First-principles data

diffusion of a vacancy on the Rh sublattice along the Σ3 [1-10] symmetric tilt GB with a (111) boundary plane in CsCl-type RhAl
functional: r2SCAN
remark: not checked against measurements
segregation energy from the same defect in bulk RhAl (negative if bound): -0.22 eV